DFT results

We ran HISS on Ca2CdAsBi(110) in Cmc21 (8.6 Å film) and found that its EA is 2.49 eV.
When Al4CO4(010) in Cmc21 (8.6 Å film) is calculated with HSE06@PBE, the EA is 4.61 eV.
We ran DFT (PBEsol) on the (11-20) surface of Al5PSb4 in R3m (6.4 Å film) and found that its EA is 5.03 eV.
We ran r²SCAN+rVV10 on the (11-20) surface of MgPbS2 in R-3m (9.7 Å film) and found that its EA is 3.44 eV.
When a nanosheet of BiTe2Br4 in P-1 (2 layers) is calculated with HSE06+D3, the EA is 5.57 eV.
When a nanosheet of Ge3AsP2 in C2/m (2 layers) is calculated with HSE06+D3(BJ), the EA is 3.74 eV.
When a sheet of TaMoSe4 is calculated with SG4, the EA is 5.05 eV.
When Ga2GeO5(001) in Cmcm (14.4 Å film) is calculated with r2SCAN meta-GGA, the EA is 4.04 eV.
When RbNbCl6(11-20) in R-3 (4.7 Å film) is calculated with MS0, the EA is 4.94 eV.
When Hg2As3Br(100) in C2/c (8.0 Å film) is calculated with TASK, the EA is 3.12 eV.
When the (100) surface of Mg2CdZnO4 in I-42m (7.1 Å film) is calculated with HSE06 hybrid DFT, the EA is 6.04 eV.
When InGa3Al2N6(10-10) in P31m (9.6 Å film) is calculated with r2SCAN meta-GGA, the EA is 3.86 eV.